DFT results

Pt4Cu2Al9 (P-1), Ag dopant on a Cu site, 1 of 4 replaced by r2SCAN+rVV10 => substitution energy 0.65 eV
TaMo3Ge7Si (Pm), W substituting for Mo (next to 9 Ge), 1 in 6 by r2SCAN+SOC => electronic density of states near the Fermi level (within about 0.4 eV) 0.217 states/eV per atom